amorphous SiO2 surface with 4.1 OH nm⁻², etch step (*O)2Si(OH)2 + H2O(g) → (*O)Si(OH)3 + *OH (H2O breaking the Si-O back bond), at a site where one Si atom starts bonded to O at 1.60, O at 1.63, O at 1.64, O at 1.64 Å, 1.45 nm² cell; RPBE//r2SCAN+rVV10 (remark: not checked against measurements; one patch of a glass that a learned potential made; one site of one small amorphous model; the surface is metastable, as it has a lower form); adsorption energy before reaction (negative if bound): -0.11 eV
silicon (111) surface with one Si–H bond per top-layer atom, reaction Si-H* + GaMe3 → Si-GaMe2* + CH4 (ligand exchange on a hydrogen-ended surface), 1.15 nm² cell; HSE06-D3(BJ)//r2SCAN+rVV10 with a ωB97M-V cluster correction (remark: not checked against measurements); reactant adsorption energy (negative if bound): -0.45 eV; reaction energy after byproduct desorption, relative to the separated reactants: -0.92 eV; ΔE_rxn from separated reactants to products still adsorbed on the surface: -1.07 eV; desorption energy of the gas-phase product: 0.15 eV